GGA-PBEsol run on bromellite (BeO), phosphorus substituting for beryllium, charge +1 (remark: from a small supercell, whose images affect the defect strongly) finished: d(P–O) to the closest O atom = 1.69 Å, distance from P to each of its 2nd to 3rd closest O neighbors = 1.69 Å, P–O distance (4th nearest O atom) = 2.23 Å